Task: estimate the r²SCAN molecular dynamics result for the Ga PKA in gallium nitride (GaN) (P63mc) (wurtzite structure, bonded to 4 N, 192-atom cell at 0 K, kicked about 3° off [000-1], 69° from pointing at a bonded neighbour, on a line that passes 0.2 Å from the N atom 3.2 Å ahead, one trajectory after a recoil of 51.4 eV).
Answer: potential energy over the perfect crystal's (at 650.73 fs) 17.06 eV

Task: estimate the HSE06 on r²SCAN geometries result for a recoiling As atom in AlAs (F-43m) (bonded to 4 Al, 144-atom cell at 0 K, kicked about 3° off [111], 68° from pointing at a bonded neighbour, on a line that passes 2.1 Å from the Al atom 4.2 Å ahead, one trajectory after a recoil of 14.3 eV) (remark: not checked against measurements).
Answer: potential energy over the perfect crystal's (at the trajectory's highest frame) 11.96 eV